First-principles data

## the reaction PtF6* → PtF5* + F* on Si-terminated PtSi(011) (axes b < a < c) precovered with 3.8 CH3 per nm², 1.58 nm² cell
optB88-vdW//rev-vdW-DF2 results
remark: the same calculation in rev-vdW-DF2 missed its lab check on clean surfaces' barriers; any barrier to entering the layer is left out; no saddle, as the path falls straight to the products; further bonds break past the saddle; the top lies below the separated reactants or products
energy of the proposed path's top relative to the gas-phase reactant: -7.20 eV

## non-crystalline HfO2 layer over a non-crystalline Al2O3 underlayer, Al atom (bonded to 1 H at 1.64 Å and 3 O at 1.74 to 1.78 Å; bonded to the added H; 0.2 Å into the amorphous Al2O3 from the interface) at an O vacancy with added H (charge -1; 0.3 Å into the amorphous HfO2 from the interface) in a stack
PBEsol ΔSCF on HSE06 geometries results
remark: atoms' shifts narrowly missed their lab check; one small model of the interface; includes a wider rearrangement of the stack; the frozen core made Al's shifts 12% off in test molecules
core-level Al 2p binding-energy shift (relative to the same atom without the defect): 0.04 eV
initial-state part of the Al 2p shift (relative to the same atom without the defect): 0.25 eV
final-state (screening) part of the Al 2p shift (relative to the same atom without the defect): -0.21 eV

## O interstitial in amorphous In2O3, at a site where it rests at charge 0 as a peroxide ion, with O bonded to In at 2.20 Å, In at 2.49 Å, In at 2.58 Å, In at 2.65 Å, and O bonded to In at 2.21 Å, In at 2.27 Å, In at 2.31 Å
HISS results
remark: a learned potential made the glass; not checked against measurements, and a related check on crystals missed; a single hole may be bound too weakly; one site in one model; a lower form of another sort isn't counted
transition level below conduction band (0/-1): 0.24 eV
transition level below conduction band (-1/-2): 1.73 eV
transition level above valence band (0/-1): 2.62 eV
transition level above valence band (-1/-2): 1.13 eV

## V_Si near the fully strained Si0.75Ge0.25/Si(001) heterointerface, 3.4 Å into the Si from interface 1
HISS results
remark: one site in one model; a nearby site is lower; a lower state of another sort isn't counted; the same calculation in HSE06 missed its lab check
transition level above valence band of Si0.75Ge0.25 (+1/0): 0.20 eV
transition level above valence band of Si0.75Ge0.25 (0/-1): 0.61 eV

## a-GaZnO (Ga:Zn = 5:1), Ga atom (with a share of the trapped electrons; neighbours O at 1.88, 1.91 and 1.96 Å; nearest metal Zn at 2.36 Å; 3.47 Å from the defect) at interstitial H (charge -1; as a hydroxyl; nearest metals Zn at 2.2 Å, Ga at 2.6 Å, Ga at 2.7 Å, Ga at 2.8 Å and Ga at 2.9 Å)
DFT (r2SCAN) results
remark: a learned potential made the glass; metals trap two of the electrons; includes a lasting rearrangement of the glass
gain of s electrons in the atom's sphere (relative to the same atom without the defect): 0.15

## antiferroelectric lead zirconate, Ge at the Pb position (GePb), on the 4g site with 4 O neighbours at a mean 2.50 Å
r²SCAN with HSE06 band edges results
remark: a charge may not be stable
lowest stable charge: -2 e

## gas-phase reaction Ni(acac)2 + SiH2Cl2 → Ni(SiHCl2)(acac) + Hacac, Hacac: acetylacetone (enol), acac: acetylacetonate
r²SCAN-D4//ωB97X-D3(BJ) results
remark: not checked against measurements; a ground state's spin is unsure; an atom bridges the metal and another atom in the product
reaction enthalpy at 298 K: 102.8 kJ/mol

## A-lanthanum oxide, C at the O position (CO), net spin 1 μB at charge +3 and 2 μB at charge +2, in a metastable form at charge +2
DD-r²SCAN results
remark: one charge is never the lowest (negative U)
mass-weighted displacement ΔQ between the charge states (+3/+2): 4.71 amu^½ Å
largest displacement of an atom between the charge states (+3/+2): 0.35 Å

## lone Al atom adsorbed on Cu(100) with both in-plane lattice constants expanded by 3%
RPBE results
remark: not checked against measurements
hopping diffusion barrier in the easiest direction: 0.529 eV
barrier for exchange with a surface atom: 0.285 eV

## reaction Sc(MeCp)3* → Sc(cyclo[C(CH2)CHCHCHCH])(MeCp)2* + H* on Al/Sc-terminated Al3Sc(111) precovered with 15.3 Al per nm², 2.03 nm² cell
rev-vdW-DF2 results
remark: this method missed its lab check on clean surfaces' barriers; the surface itself rearranges
activation barrier from the adsorbed reactant: 1.07 eV
energy of the transition state relative to the gas-phase reactant: -0.37 eV

## In-Ga-Zn oxide (amorphous, 2:3:1 metal atomic ratio), O atom (bonded to 1 In and 2 Ga; 3.83 Å from the defect) at interstitial H (charge -1; as H on metal; nearest metals Ga at 1.6 Å, In at 2.0 Å, Zn at 3.0 Å, Ga at 3.1 Å and In at 3.5 Å)
LAK on r²SCAN geometries results
remark: such values missed their lab check; a learned potential made the glass; usually not the lowest form at this charge; includes a lasting rearrangement of the glass
quadrupole coupling C_Q of ¹⁷O: 5.35 MHz

## wurtzite gallium nitride in P6_3mc, No. 186, H–N defect pair (H_i–N_i), net spin 0 μB at charge +2 and 1 μB at charge +1
hybrid DFT (HSE06) results
remark: the pair isn't bound at some charges; such energies were too low in their lab check
vertical emission energy if radiative (electron capture at charge +2): 2.05 eV
vertical photoionization energy (hole release from charge +2): 1.17 eV

## wurtzite aluminum nitride, Ge–Ge defect pair (GeAl–GeAl), charge -1, spin 1/2, about Cs symmetry, nucleus: Al with 4 N at 1.87 to 1.89 Å, 3.24 Å from the atom with the most spin, mean of 2 alike
hybrid DFT (HSE06) results
remark: this charge is never the stable one
quadrupole coupling eQVzz/h of ²⁷Al: 1.67 MHz
field-gradient asymmetry η: 0.79
net spin on the atom (in its Voronoi cell): 0.012 electrons
net s spin on the atom (in its PAW sphere): 0.001 electrons
net p spin on the atom (in its PAW sphere): 0.003 electrons
net d spin on the atom (in its PAW sphere): 0.002 electrons

## a-SiO2 on a-InGaZnO4 (model 2), Si atom (bonded to 3 O at 1.63 to 1.65 Å and 1 Si at 2.37 Å; 1.4 Å from the defect's centre; 5.6 Å into the amorphous SiO2 from the interface) at an O vacancy (charge 0; 5.7 Å into the amorphous SiO2 from the interface) in a stack
HSE06 ΔSCF results
remark: atoms' shifts narrowly missed their lab check; one small model of the interface; the frozen core made Si's shifts 12% too large in test molecules
core-level Si 2p binding-energy shift (relative to the same atom without the defect): -0.63 eV

## the gas-phase dissociative electron attachment e⁻ + Sc(iPr)Cl2 → Sc(iPr)Cl⁻ (rearranged) + Cl
ωB97M-V//ωB97X-D3(BJ) results
remark: not checked against measurements
thermochemical threshold energy at 0 K: 4.44 eV

## In-Ga-Zn oxide (amorphous, 3:2:1 metal atomic ratio), O atom (bonded to 1 In and 3 Zn; 3.93 Å from the defect) at interstitial H (charge -1; as H on metal; nearest metals Zn at 1.8 Å, In at 1.9 Å, Ga at 2.6 Å, Ga at 3.0 Å and In at 3.0 Å)
DFT (r2SCAN) results
remark: such values missed their lab check; a learned potential made the glass; usually not the lowest form at this charge
quadrupole coupling C_Q of ¹⁷O: -2.07 MHz
field-gradient asymmetry η: 0.78

## Si(111)-2×2 with adatoms plus rest atoms, clean, C atom (bonded to H, C and N; one of 2 alike) of intact adsorbed pyridine, coverage 0.65 per nm²
PBEsol ΔSCF on r²SCAN+rVV10 geometries results
remark: the real surface's full reconstruction is left out; less sure, as electrons probably drifted into a level that the hole pulls down
core-level C 1s binding energy (from the vacuum level of the adsorbate-free surface, calibrated to one measured line): 289.67 eV

## ZrC in Fm-3m, Bi migration by the vacancy mechanism, on Zr's site, paired with a vacancy of Zr, rich limits set by the pure elements or spontaneous vacancies, ignoring other compounds
optB86b-vdW on r²SCAN geometries results
remark: the same calculation in r2SCAN missed its lab check; an upper bound; a lower path may be missing; diffusion in real samples may be far faster
activation energy of diffusion with equilibrium vacancies (Zr-rich): 10.33 eV
activation energy of diffusion with equilibrium vacancies (C-rich): 9.14 eV

## α-alumina in R-3c, No. 167, C–Mg defect pair (CAl–MgAl), charge -1, spin 1/2, about C1 symmetry, nucleus: O with 1 C at 1.41 Å and 3 Al at 1.95 to 2.13 Å, 1.41 Å from the atom with the most spin
hybrid DFT (HSE06) results
net p spin on the atom (in its PAW sphere): 0.028 electrons

## gaseous TeI, name: tellurium monoiodide
binary-encounter-Bethe (BEB) theory on Hartree-Fock orbitals with an ωB97M-V threshold results
remark: this method missed its lab check
peak total electron-impact ionization cross section: 10.7 Å²

## polar Pca2_1 Hf0.5Zr0.5O2(001) slab between the N faces of two TiN(111) electrodes shorted together, 8 cation planes thick, ordered alloy, rock-salt TiN strained to fit the film, abrupt single-domain model, polarization counted from cubic fluorite, with 1 O removed for each outermost cation at its top interface, polarized away from the top interface
LDA on r²SCAN+rVV10 geometries results
remark: not checked against measurements; an electrode reconstructed in the reference capacitor; includes any change in the interface's reconstruction
energy change from the stoichiometric interface (relative to O2 at 0 K, uncorrected): 1.28 eV per O removed

## rearranged form of α-cristobalite SiO2(101) with NH2, after adsorbing 0.6 HCl per nm², removal of one surface atom as H2O(g), 1.63 nm² cell
HSE06//r²SCAN+rVV10 results
remark: not checked against measurements; an upper bound; the surface is metastable, as it has a lower form
removal energy (at the easiest site found, with any ligands taken from the surface): 4.31 eV

## the aqueous cleavage of the Si-H bond of Si(OH)3-H by acid hydrolysis with H3O⁺, 3 further explicit waters, etchant at 1 mol/L, associative path
DLPNO-CCSD(T)/CBS//B3LYP-D4 plus ωB97M-V/SMD solvation results
remark: this method missed its lab check; the change with temperature is unreliable; probably too high, as the hydronium must stay beside the bond
log10 of the Eyring rate per bond in s⁻¹ (80 °C, 1 mol/L of etchant): -7.6
log10 of the Eyring rate per bond in s⁻¹ (160 °C, 1 mol/L of etchant): -5.5

## fluorinated m-HfO2(-111) (18.3 F/nm²), recoil ejection of F from the surface, kick 50° from the outward normal at a random open azimuth to the F atom, which has 1 F-Hf bond to the surface and is outermost, 1.31 nm² cell at 0 K
HSE06 on r²SCAN geometries results
remark: not checked against measurements
frozen-atom removal energy (to take neutral F far away with every atom frozen): 6.90 eV

## atomic S on the Mo(111) surface, 1.9 S atoms/nm², most stable site
rev-vdW-DF2 results
height of S above the clean surface's top atoms: 0.97 Å
distance from S to the nearest Mo: 2.47 Å
Bader charge of S: -0.89 e

## In-Ga-Zn oxide (amorphous, 4:1:1 metal atomic ratio), O atom (bonded to 1 In and 2 Zn; 3.16 Å from the defect) at an O vacancy holding one H (charge +1; as H on metal; the missing O was bonded to 2 In, 1 Ga and 1 Zn; nearest metals Ga at 1.9 Å, In at 2.3 Å, Zn at 2.5 Å, In at 2.7 Å and In at 3.9 Å)
DFT (r2SCAN) results
remark: such values missed their lab check; a learned potential made the glass
quadrupole coupling C_Q of ¹⁷O: 4.67 MHz
field-gradient asymmetry η: 0.46

## F_1 on Au(100)
transition-state theory on RPBE with r²SCAN+rVV10's prefactor results
remark: the same calculation in r2SCAN+rVV10 missed its lab check on barriers
rate per path of hopping in the easiest direction (25 °C): 1.2e+10 s⁻¹
rate per path of hopping in the easiest direction (100 °C): 4e+10 s⁻¹
rate per path of hopping in the easiest direction (250 °C): 1.6e+11 s⁻¹

## one Ga adatom on unsupported monolayer 1H-MoS2 with both S sites of one vertical column occupied by O
RPBE on r²SCAN+rVV10 geometries results
remark: not checked against measurements
barrier to pass through the sheet from where it lands: 5.06 eV

## crystalline Si3Ge (P-4m2) with 7.5×10²⁰ cm⁻³ of Pb impurities at 2.08% Si-site occupancy, ordered alloy, periodic array of neutral dopants, site beside 2 Si and 2 Ge, at the undoped r2SCAN lattice, site symmetry mm2, no spin-orbit coupling
HSE06 on r²SCAN geometries results
remark: not checked against measurements; another form is close in energy, and other methods may prefer it
dopant scattering potential for electrons (rms matrix element times cell volume, between states 0.57 Å⁻¹ apart and 0.21 eV from the band edge): 39 eV Å³

## gas-phase abstraction Mo((CH3)3CN)2Cl2 + H → Mo(CH3C(CH2)(CH3)N)((CH3)3CN)Cl2 + H2
PBE0-D3(BJ)//ωB97X-D3(BJ) results
remark: the same calculation in ωB97M-V missed its lab check on transition metals' reaction enthalpies; a species has a lower, rearranged form
reaction enthalpy at 298 K: -1.1 kJ/mol

## monoclinic zirconia in P2_1/c, No. 14, Ga–F defect pair (Ga_Zr–F_i), charge -1, spin 1/2, about C1 symmetry, nucleus: Zr with 8 O at 2.05 to 2.36 Å, 2.22 Å from the atom with the most spin
r²SCAN on HSE06 geometries results
remark: this charge is never the stable one; the isotropic part lacks core polarization; in a test radical the isotropic part was over 25% off the all-electron value
axial ⁹¹Zr hyperfine coupling b (A∥ = a + 2b): 0.41 MHz

## a-InGaZnO4 at a surface coverage of 6.9 OH/nm², reaction O-H* + Si2H6 → O-SiH3* + SiH4 (first ligand exchange), 1.16 nm² cell
HSE06-D3(BJ)//r²SCAN+rVV10 results
remark: one patch of a glass that a learned potential made
theoretical gap of the thin slab with its surface states (before the step): 3.01 eV
highest occupied level of the slab (before the step, relative to vacuum): -6.69 eV
lowest unoccupied level of the slab (before the step, relative to vacuum): -3.68 eV
theoretical gap of the thin slab with its surface states (at the transition state): 1.59 eV
theoretical gap of the thin slab with its surface states (after the step, with any gaseous product gone): 2.95 eV
highest occupied level of the slab (after the step, with any gaseous product gone, relative to vacuum): -6.72 eV